Simulation summary

bare C54-phase TiSi2(001), surface Ti atom (bonded to 6 Si, and to O and N of the adsorbate; 0.1 Å above the adsorbate-free surface's top heavy atom) beside intact adsorbed NO, adsorbed at a surface density of 0.64 × 10¹⁴ per cm² | RPBE ΔSCF on r2SCAN+rVV10 geometries (remark: its lab check passed, but had no case like this; the thin slab distorts; the surface is metastable, as it has a lower form; its calibration, in a metal, may not carry over; at best metastable, as a reacted form is lower) | Ti 2p3/2 XPS peak position on a Fermi-referenced binding-energy scale calibrated with one measured line 454.18 eV